Computed values

Formula, Symmetry, Case, Theory, Remark, Net magnetic moment [μB per atom]
HfIrCoIn (110), No. 216, 6.7 Å thick film, PBEsol+SOC, "doubtful: the cells may be in different spin or electronic states, so their differences needn't come from the stated change", 0.02